First-principles data

r2SCAN+rVV10 run on orthorhombic Sc2SnO5 (scandium tin oxide) (space group Cmcm, No. 63) finished: volume = 13.3 Å³ per atom
r2SCAN run on orthorhombic TiCrB3 (titanium chromium boride) (space group Cmcm, No. 63), nonmagnetic calculation finished: volume = 8.4 Å³ per atom